Simulation summary

Q: What does vdW-DF-C09 give for ZrAgCu4 [F-43m]?
A: The electronic DOS in a window of about ±0.2 eV centered on the Fermi energy is 0.542 states/eV per atom.

Q: What does r²SCAN+D3(BJ) give for KRb3Pt2H4 [P-4m2]?
A: The theoretical smallest direct gap is 2.150 eV.

Task: estimate the PET-MAD-S 1.6 (machine-learned potential) result for trigonal As4 Ca1 Mg5 [P$\bar{3}$m1].
Answer: lowest optical-branch frequency at the BZ center (negative for an imaginary mode) 61.84 1/cm, direction-averaged lattice contribution to the thermal conductivity at 300 K 2.289 W/m-K, in-plane (⊥ c) lattice thermal conductivity at 300 K 2.447 W/m-K, κ$_L$ along the c axis at 300 K 1.975 W/m-K and average lattice thermal conductivity of the isotopically pure crystal at 300 K 2.316 W/m-K

Q: What does vdW-DF-C09 give for orthorhombic Ca1 Ga4 La1 [Imm2]?
A: The mean atomic volume is 21.7 Å3/atom.

Task: estimate the MACE-MPA-0 (machine-learned potential) result for monoclinic Ba1 Pd2 Sn2 [C2/m] (+1.6% [100] uniaxial strain).
Answer: lowest optical-branch frequency at the BZ center (negative for an imaginary mode) 56.66 1/cm

Task: estimate the DFT-PBEsol result for rhombohedral Ca1 Cl1 N1 Sr1 [R3m] (remark: doubtful).
Answer: hole conductivity effective mass (directional harmonic mean) 2.437 m_e

Task: estimate the PET-OMAD-S (machine-learned potential) result for tetragonal Al2 Ga1 Zr1 [P4/mmm] (remark: without LO-TO splitting).
Answer: top zone-centre optical mode 309 1/cm

Q: What does DFT-PBEsol give for Na3As-type Na$_3$Sb?
A: The B$_0$ is 21 GPa.